Simulation summary

crystal; case; theory; strain-induced change in total energy [meV/atom]; uniaxial stress (tension positive) [GPa]
2H-tin disulfide; uniaxial strain ∥ [11-20]: -0.8%; vdW-DF2; 0.426; -0.654